Zr2PtAl (Amm2) was studied in DFT-r2SCAN, where its average partial charge on zirconium by Bader partitioning equals 1.42 e, its average partial charge on platinum by Bader partitioning equals -2.66 e and its average partial charge on aluminum by Bader partitioning equals -0.18 e.